[r2SCAN] amorphous In-Zn oxide (In:Zn = 1:5), O atom (bonded to 1 In and 3 Zn; 2.95 Å from the defect) at an O vacancy holding two H (charge +2; as one H on metal and a hydroxyl; the missing O was bonded to 1 In and 3 Zn; nearest metals Zn at 1.9 Å, Zn at 2.2 Å, In at 2.3 Å, Zn at 2.8 Å and Zn at 3.1 Å) (remark: not checked against measurements; a learned potential made the glass; without the cell's charged background, about 0.2 eV higher per unit of positive charge; with the core hole its sign may differ): initial-state O 1s binding-energy shift (relative to its element's mean in the defect-free film) = 0.54 eV, initial-state O 1s binding-energy shift (relative to the same atom without the defect) = 0.04 eV